Calculated properties

| formula | system | functional | remark | intrinsic coercive field from max. dE/dP along the path, forward switching [MV/cm] | intrinsic coercive field from the maximum slope of the switching path, backward [MV/cm] |
|---|---|---|---|---|---|
| Sc-doped polar orthorhombic HfO2 (Pca2₁) with Sc on 12.5% of cation sites and charge-compensating vacancies on 3.12% of O sites | (111) film with εxx = εyy = 0% in the film plane, one Hf28Sc4O62 SQS supercell, all polar units switched together via the tetragonal phase | r2SCAN | the same calculation in r2SCAN+rVV10 missed its lab check; the tetragonal structure is distorted; real films switch at far lower fields | 17.7 | 9.3 |